First-principles data

- Na2Hg3Ge2 (R-3m): r2SCAN bulk modulus 19 GPa
- VTcO4 (I41md): r2SCAN+U (remark: not an altermagnet) spin polarisation of a current along its best direction 0.00 %, largest altermagnetic splitting 0.00 eV, mean altermagnetic splitting 0.000 eV